Calculated properties

[PBEsol] GaMgF5 (#2): average volume per atom = 12 A^3/atom
[PBEsol] Ag2Ca (#191): D(E) averaged from about 0.2 eV below to about 0.2 eV above EF = 0.358 states/eV per atom, average band velocity magnitude at EF = 8.448 10⁵ m/s, arithmetic mean of the Voigt and Reuss shear moduli = 18.63 GPa, modulus of elasticity (Hill average) = 49.73 GPa, C11 = 106.3 GPa, C12 = 70.97 GPa
[optB88-vdW] BiSn2LaO6 (#148), +1.5% uniaxial strain along [11-20]: electron effective mass m* = 0.72 m_e
[MACE-MPA-0+D3(BJ) (machine-learned potential)] SnClF3 (#63), at 4 GPa: average volume per atom = 17 A^3/atom